At the HSE06 level, the (001) facet of Cu₄MgP₂ in P4₂/mnm, tetragonal (t_film = 7.4 Å) shows a computed band gap of 0.00 eV.
At the r²SCAN level, the (010) surface of Y3Cu4Zn2 in C2/m (8.5 Å film) shows a surface energy of 1.35 J/m2.
At the HSE06 level, the (110) facet of AgAl₃ in P4/nmm, tetragonal (t_film = 4.1 Å) shows a work function of 4.46 eV.
According to PBEsol, an As_Te center (site 2 of 2) in ordered CdSe₀.₂Te₀.₈ in I4̄m2, tetragonal (1/12 substitution) (remark: doubtful: it relaxed to a cell whose proportions differ from the given one's by over 8%) has a substitution energy of 1.49 eV.
At the HSE06 level, AgCr₄Te₈Zn in F4̄3m, cubic shows a net magnetic moment of 0.82 μB/atom.
At the PBEsol level, the (001) facet of RhTi₂ in I4/mmm, tetragonal (t_film = 14.5 Å) shows a work function of 4.15 eV.
At the HSE06 level, Ba₂HgSb₂ in Cmc2₁, orthorhombic shows a computed band gap of 0.52 eV.
At the r²SCAN level, the (110) facet of Cu₄Pd₅ in I4/mmm, tetragonal (t_film = 17.0 Å) (remark: doubtful) shows a density of states within about 0.2 eV of the Fermi level of 0.742 states/eV per atom.